| Compound | Space group | System | Functional | Result |
|---|---|---|---|---|
| LaTa2Fe3 | P4/mmm | (110) surface, 8.6 Å film | r²SCAN | distance between the top and bottom atomic planes of the slab 8.009 Å |
| Sc3Rh4Ga | #166 | - | r²SCAN | a-axis lattice constant 4.457 Å; unit-cell edge length c 21.84 Å |